Calculated properties

Au3SbTe [R3m] by r²SCAN+rVV10 → states at the Fermi level 0.046 per eV per atom
AgTiMoO6 [P1, No. 1] by r2SCAN → bulk modulus 102 GPa
Rb3PbGe2Cl9 [P-3m1, No. 164] by r²SCAN+rVV10 shifted to the HSE06 gap → theoretical onset above band gap 0.04 eV, onset of direct absorption at 10 per μm 2.59 eV, direct absorption at 589 nm 5.3 per μm, efficiency of an ideal solar cell 0.5 μm thick by direct absorption 28.4 %
Sc5GeSb2 [Pnma, No. 62] by r2SCAN → theoretical band gap with spin-orbit coupling 0.00 eV
La2YRh [Cmcm, No. 63] by r2SCAN → nearest neighbours (La–Rh) 2.88 Å, nearest neighbours (Y–Rh) 2.94 Å
Er5Ir4Si10 [P4/mbm, No. 127] by r2SCAN → volume 17 Å³/atom
NaTl3In2Cl6 [C2/m] by r²SCAN+rVV10 → mean Bader charge (Na) 0.88 e, mean Bader charge (Tl) 0.71 e, mean Bader charge (In) 0.77 e, mean Bader charge (Cl) -0.76 e
Sr2Au6GaSi [R-3m] by r2SCAN → electrons per atom (filled shells, Au 5d) 9.7, band centre from the Fermi level (filled shells, Au 5d) -4.96 eV, electrons per atom (filled shells, Ga 4s) 1.3, band centre from the Fermi level (filled shells, Ga 4s) -7.60 eV, electrons per atom (filled shells, Ga 4p) 3.0, band centre from the Fermi level (filled shells, Ga 4p) -3.40 eV
Sr8As5H [I-4] by r²SCAN+rVV10 → mean Bader basin volume (Sr) 21.3 Å³, mean Bader basin volume (As) 43.8 Å³, mean Bader basin volume (H) 23.4 Å³
K2CeYSe4 [P2/m, No. 10] by r²SCAN+rVV10 shifted to the HSE06 gap → onset of direct absorption at 1 per μm 2.95 eV, theoretical onset above band gap 0.14 eV, onset of direct absorption at 10 per μm 4.96 eV, direct absorption at 589 nm 0.00 per μm, efficiency of an ideal solar cell 0.5 μm thick by direct absorption 3.4 %
Gd3BiSn4O14 [R-3m, No. 166] by r2SCAN → quadrupole coupling size (Bi) 212 MHz, highest NQR line (Bi) 35.3 MHz
ScAlSi [P-62m] by r2SCAN → colour CIELAB (L*) 79, colour CIELAB (a*) 1, colour CIELAB (b*) 1, colour CIELAB (C*) 2
CsMn2F6 [Imma] by r²SCAN+U shifted to the HSE06 gap → theoretical onset above band gap 0.02 eV, onset of direct absorption at 10 per μm 1.42 eV, direct absorption at 589 nm 20 per μm, efficiency of an ideal solar cell 0.5 μm thick by direct absorption 30.9 %
NaW2O5(AsO4) [P2_12_12_1, No. 19] by r2SCAN → volume 14 Å³/atom
RbPaTiO5 [C2/c, No. 15] by r2SCAN → field gradient Vzz (Ti) -1.61 ×10²¹ V/m², field gradient's asymmetry (Ti) 0.51, quadrupole coupling size (Ti) 9.61 MHz, highest NQR line (Ti) 2.00 MHz
Co6Ge2C [P4/mmm, No. 123] by r2SCAN → resistivity times mean free path along worst axis 16.4 ×10⁻¹⁶ Ω m², spin polarisation of current 39 %